DFT-r2SCAN run on Nb3Au2 [I4/mmm], Ge substituting for Au, 1 in 10 finished: ΔE_sub = 0.28 eV
TM run on CdIn4Sb4S [Cm], Ge substituting for Sb (site 4 of 4), 1 in 12 (remark: doubtful: it includes the strain energy of another functional's geometry) finished: ΔE_sub = 0.91 eV
r2SCAN+D3(BJ) run on KSnFI2 [P21/m], Te substituting for I (5-fold site), 1 in 12 finished: ΔE_sub = 1.94 eV
DFT-r2SCAN run on 2H-ZnSe, B on the Zn site, 1 of 18 replaced (remark: doubtful) finished: ΔE_sub = 3.94 eV
PET-MAD-S 1.6 (machine-learned potential) run on Sc₄C₂Bi [R3̄m], lead substituting for bismuth (PbBi), 1 of 4 replaced finished: ΔE_sub = 0.03 eV
r2SCAN+rVV10 run on Hf2CuAs4 [P-4m2], Ag substituting for Cu, 1 in 4 (remark: doubtful: it includes the strain energy of another functional's geometry) finished: ΔE_sub = 0.67 eV
MACE-MPA-0 (machine-learned potential) run on MoVSe₂Te₂ [P3m1], gallium substituting for molybdenum (Ga_Mo), 1 of 4 replaced (remark: doubtful: it includes the strain energy of another functional's geometry) finished: ΔE_sub = 2.06 eV
PET-OMat-S (machine-learned potential) run on VWCr₂ [P4/mmm], zirconium substituting for tungsten (Zr_W), 1 of 8 replaced finished: ΔE_sub = 1.16 eV
rVV10 run on Ta₃Ni [Pm3̄n], hafnium substituting for tantalum (HfTa), 1 of 24 replaced (remark: doubtful: it includes the strain energy of another functional's geometry) finished: ΔE_sub = -0.08 eV
DFT-HSE06 run on K₂PdF₃Cl [Amm2], indium substituting for palladium (InPd), 1 of 4 replaced finished: ΔE_sub = -1.66 eV
DFT-r2SCAN run on Ba2F5 [Ibam], S substituting for F (site 2 of 3), 1 in 20 (remark: doubtful) finished: ΔE_sub = -2.77 eV
r2SCAN+D3(BJ)-ATM run on Cs₂LiPO₄ [Cmc2₁], platinum substituting for lithium (PtLi), 1 of 4 replaced (remark: doubtful: it includes the strain energy of another functional's geometry) finished: ΔE_sub = 6.00 eV
r2SCAN+SOC run on Zn₃S₂Se [P6₃mc], phosphorus substituting for sulfur (PS) (site 1 of 2), 1 of 16 replaced (remark: doubtful: it includes the strain energy of another functional's geometry) finished: ΔE_sub = 2.45 eV
mBEEF run on CaMnC2O6 [R-3], La substituting for Ca, 1 in 4 (remark: doubtful: it includes the strain energy of another functional's geometry) finished: ΔE_sub = 1.70 eV
TM run on Rh3NiZn4 [P4/mmm], Au substituting for Rh (8-fold site), 1 in 12 (remark: doubtful: it includes the strain energy of another functional's geometry) finished: ΔE_sub = -0.09 eV
SG4 run on Ni₇GaAs₂ [I4/mmm], aluminum substituting for arsenic (AlAs), 1 of 10 replaced (remark: doubtful: it includes the strain energy of another functional's geometry) finished: ΔE_sub = 0.55 eV